CsLiUF8 [I-4, #82] was studied in r²SCAN, where its hole polaron level above the VBM equals 3.96 eV, its self-trapping energy of the hole polaron equals 2.00 eV and its hole hopping activation energy Ea equals 0.624 eV. magnesium cyanamide [R-3m, #166] was studied in r²SCAN, where its hole polaron level above the VBM equals 1.34 eV and its self-trapping energy of the hole polaron equals 0.18 eV. Within r²SCAN, RbAgO [I4/mmm, #139] is found to have a hole polaron level above the VBM of 0.49 eV and a self-trapping energy of the hole polaron of 0.152 eV. Hf3GeO8 [I-42m, #121] was studied in r²SCAN+rVV10, where its hole polaron level above the VBM equals 1.55 eV and its self-trapping energy of the hole polaron equals 0.51 eV. Within r²SCAN, ScHO [R-3m, #166] is found to have a hole polaron level above the VBM of 1.21 eV and a self-trapping energy of the hole polaron of 0.302 eV. gamma-calcium orthogermanate was studied in r²SCAN, where its hole polaron level above the VBM equals 2.07 eV and its self-trapping energy of the hole polaron equals 0.778 eV. Within r²SCAN, monoclinic zirconia is found to have a hole polaron level above the VBM of 1.26 eV, a self-trapping energy of the hole polaron of 0.38 eV and an O-site self-trapped hole (STH) level above the valence band edge of 1.26 eV. Zr3SiO8 [I-42m, #121] was studied in r²SCAN, where its hole polaron level above the VBM equals 1.40 eV and its self-trapping energy of the hole polaron equals 0.48 eV. Within r²SCAN, tricadmium silicate [P4/nmm, #129] is found to have a hole polaron level above the VBM of 1.26 eV, a self-trapping energy of the hole polaron of 0.40 eV and an O-site self-trapped hole (STH) level above the valence band edge of 1.26 eV. Y4Ti3SnO14 [R-3m] was studied in r²SCAN, where its hole polaron level above the VBM equals 1.75 eV and its self-trapping energy of the hole polaron equals 0.62 eV. Zn2Ge3O8 [P4332, #212] was studied in r²SCAN, where its hole polaron level above the VBM equals 1.82 eV and its self-trapping energy of the hole polaron equals 0.673 eV. Zn2SiS4 [I-42m, #121] was studied in r²SCAN, where its hole polaron level above the VBM equals 0.78 eV and its self-trapping energy of the hole polaron equals 0.087 eV. Within r²SCAN, two-layer pseudowollastonite (CaSiO3) [C2/c] is found to have a hole polaron level above the VBM of 2.72 eV and a self-trapping energy of the hole polaron of 1.048 eV. Within r²SCAN, Ca2HfO4 [Pbam, #55] is found to have a hole polaron level above the VBM of 1.47 eV and a self-trapping energy of the hole polaron of 0.45 eV. lanthanum gallium garnet [Ia-3d, #230] was studied in r²SCAN, where its hole polaron level above the VBM equals 1.47 eV, its self-trapping energy of the hole polaron equals 0.42 eV and its O-site self-trapped hole (STH) level above the valence band edge equals 1.47 eV. Ca2Sn3O8 [C2/m, #12] was studied in r²SCAN, where its hole polaron level above the VBM equals 1.94 eV and its self-trapping energy of the hole polaron equals 0.838 eV. Within r²SCAN, hafnium tungstate [C2/c, #15] is found to have a hole polaron level above the VBM of 1.98 eV and a self-trapping energy of the hole polaron of 0.65 eV. Within r²SCAN, In2(CN2)3 [R-3c] is found to have a hole polaron level above the VBM of 1.03 eV and a self-trapping energy of the hole polaron of 0.27 eV. Cs2Sr2(CO3)3 [I213, #199] was studied in r²SCAN+rVV10, where its hole polaron level above the VBM equals 1.98 eV and its self-trapping energy of the hole polaron equals 0.91 eV. CaGaO(BO3) [Ccc2] was studied in r²SCAN, where its hole polaron level above the VBM equals 2.38 eV and its self-trapping energy of the hole polaron equals 1.029 eV. Tl2Te3O7 [P-1, #2] was studied in r²SCAN, where its hole polaron level above the VBM equals 1.59 eV, its self-trapping energy of the hole polaron equals 0.59 eV and its O-site self-trapped hole (STH) level above the valence band edge equals 0.00 eV. barium cyanate [R-3c, #167] was studied in r²SCAN+rVV10, where its hole polaron level above the VBM equals 2.13 eV and its self-trapping energy of the hole polaron equals 0.862 eV. Within r²SCAN, strontium metavanadate [Pnma, #62] is found to have a hole polaron level above the VBM of 1.52 eV and a self-trapping energy of the hole polaron of 0.566 eV. Ag3CuCl4 [Pmn21, #31] was studied in r²SCAN, where its hole polaron level above the VBM equals 0.58 eV and its self-trapping energy of the hole polaron equals 0.22 eV.